First-principles data

- splitting of surface-bound CH<sub>3</sub>CH<sub>2</sub>OH into surface-bound CH<sub>3</sub>CHOH and one H adatom on Ru(0001) with C6H5C2H5 preadsorbed at an areal density of 1.3 nm⁻², 1.59 nm² cell, PhEt: ethylbenzene: harmonic transition-state theory on optB88-vdW//rev-vdW-DF2 (remark: the same calculation in rev-vdW-DF2 missed its lab check on clean surfaces' barriers; any barrier to entering the layer is left out) log10 of the reactive sticking coefficient at 300 °C, neglecting site blocking by the layer -4.3